First-principles data

formula & symmetry & case & theory & result \\
\hline
B2 nickel monoaluminide & Pm$\bar{3}$m & - & DFT-PBEsol & density of states within about 0.4 eV of the Fermi energy 0.441 states/eV per atom \\
CoPtSi2 & P21 & (001) surface, 9.6 Å film & DFT-PBE & density of states within about 0.2 eV of the Fermi energy 0.591 states/eV per atom \\
SiSn & Cm & neutral V$_{Si}$ defect (site 2 of 5), supercell of 30 atoms & revPBE+D3(BJ) & density of states within about 0.4 eV of the Fermi energy 0.220 states/eV per atom \\
double perovskite TaScBa$_{2}$O$_{6}$ & - & - & DFT-r2SCAN & E$_{form}$ -3.51 eV per atom \\